DFT results

compound	space group	case	functional	remark	result
the gas-phase dissociative electron attachment e⁻ + GeFI3 → GeFI2 + I⁻	-	-	ωB97M-V//ωB97X-D3(BJ)	not checked against measurements	minimum energy thermochemically required for the reaction at 0 K -0.62 eV
zinc-blende GaAs	F-43m	Mn replacing Ga (Mn_Ga), charge state -1, 5 unpaired electrons	HSE06	-	Mn–As interatomic distance (4 closest As neighbours) 2.51 Å; spring constant along the Mn–As axis for each of the 4 nearest As atoms 5.7 eV/Å²
the gas-phase reaction NbPhCl4 → NbCl4 + Ph	-	-	r²SCAN-D4//PBE0-D3(BJ)	not checked against measurements	BDE_298 201.5 kJ mol⁻¹
SiBr4(ads) on clean Cu(111)	-	coverage 1.14 per nm², reacted: split into SiBr3 (on Cu) and Br (on Cu), 1 Br-Si bond opened	vdW-DF2	the same calculation in r2SCAN+rVV10 missed its lab check; other products may be lower	reactive chemisorption energy, gas-phase reference (negative = exothermic) -1.17 eV